Simulation summary

We ran transition-state theory on HSE06-D3(BJ)//r²SCAN+rVV10 with a ωB97M-V cluster correction on the reaction O-H* + AlH3(NMe3) → O-AlH2(NMe3)* + H2 (first ligand exchange) on α-cristobalite SiO$_{2}$(101) slab with 4.9 single Si–OH groups per square nanometer of surface (1.63 nm² cell) (remark: r2SCAN+rVV10 missed its lab check on barriers; this method's largest rise lies between other states) and found that its base-10 log of the elementary-step rate constant, in s⁻¹, from the adsorbed initial state at 300 °C is 8.4 and its base-10 log of the elementary-step rate constant, in s⁻¹, from the adsorbed initial state at 400 °C is 8.9. When CH$_{3}$OH* + Cl* → CH$_{3}$O* + HCl* on Mo(110) predosed to 5.3 Cl per nm² (1.12 nm² cell) is calculated with rev-vdW-DF2 (remark: this method missed its lab check on clean surfaces' barriers; an adsorbed state may be short-lived; the layer rearranges into a higher form than its reference, and a lower one may exist), the activation barrier for the back reaction starting from separately adsorbed products is 0.23 eV. When a Co substitutional on Al in 2H-AlN (net spin 3 μB at charge -1 and 2 μB at charge -2) is calculated with DD-r²SCAN (remark: such values missed their lab check), the Franck-Condon photoionization energy for electron release from charge -2 is 1.15 eV and the vertical luminescence energy for valence-band hole capture, initial defect charge -2 is 5.50 eV. We ran rev-vdW-DF2 on r²SCAN+rVV10 geometries on the reaction P-O + CH3OH → P-OCH3 + H-O of one molecule with one P-O bond in borophosphosilicate glass with three B and two P to 14 Si (modelled as Si28B6P4O75) (at one 1.56 Å bond picked for a low transition state, with the attacked P bonded to 4 O, and the leaving O to 1 P and 1 Si at an angle of 147° to the bond) (remark: not checked against measurements; the glass is a bond-switching model) and found that its energy of the pre-reaction complex relative to the gas-phase molecule and the bare glass is -0.55 eV. We ran r²SCAN-D4/SMD//B3LYP-D4 on the aqueous cleavage of the Si-O bond of SiF3-OAl(OH)2(H2O) (a cluster model of a silicate of Al) by acid hydrolysis with H3O⁺ (3 further explicit waters, etchant at 1 mol/L, associative path) (remark: this method missed its lab check; the change with temperature is unreliable; the metal has fewer neighbors than in many solids, so may react far more easily than its film; the metal may hold too few waters; forms with a further bridge, which can be much lower, were left out) and found that its decadic logarithm of the Eyring–Polanyi rate per bond in s⁻¹ at 80 °C with etchant at 1 mol dm⁻³ is 7.3 and its decadic logarithm of the Eyring–Polanyi rate per bond in s⁻¹ at 160 °C with etchant at 1 mol dm⁻³ is 8.2. When the recoil ejection of SiF from the surface of Si(111), with one Cl on each top Si atom, then modified (Cl replaced by F: 5.2 per nm²) (kick along the outward normal to the group SiF as a whole, which has 3 Si-Si bonds to the surface and whose Si lies 2.06 Å below the highest atom, 1.15 nm² cell at 0 K, one trajectory after a recoil of 7.684 eV) is calculated with r²SCAN molecular dynamics, the potential energy change at 113.58 fs is 6.34 eV. When the reaction Cu(NH3)2* + Cl* → Cu vacancy + CuCl(NH3)2(g) at a top Cu atom (originally bonded to 3 Cl) on CuCl(110) (1.60 nm² cell) is calculated with ωB97M-V//r²SCAN+rVV10 (remark: not checked against measurements; a state is an ion pair, not a neutral adsorbed molecule; the whole slab distorted, so it may not be the real surface), the desorption energy of the volatile etch product is 2.48 eV. When HBr on clean sphalerite-structure ZnS(110) (coverage 0.82 per nm², intact) is calculated with r²SCAN+rVV10 (remark: at best metastable, as a reacted form is lower in r2SCAN+rVV10), the surface preparation energy (distortion to the adsorption geometry) is 0.06 eV, the adsorbate preparation energy is 0.00 eV, the interaction energy between the distorted adsorbate and distorted surface is -0.49 eV, the dispersion component of the adsorption energy from the nonlocal correlation functional is -0.15 eV, the ΔZPE_ads is 0.03 eV and the highest harmonic vibrational frequency of the adsorbate is 2577 cm-1.